DFT results

formula  space group  case  theory  average nearest-neighbor outward relaxation at the defect site [Å]  maximum atomic displacement in the host lattice [Å]
Ca₂Au₃Zn₆  P31m  neutral Ca monovacancy, calculated in a cell of 33 atoms  r2SCAN meta-GGA  -0.023  0.138